Computed values

Formula; Symmetry; Case; Functional; Calculated energy band gap [eV]
BaZnGa; P63/mmc; (11-20) surface, 6.5 Å film; PBEsol; 0.00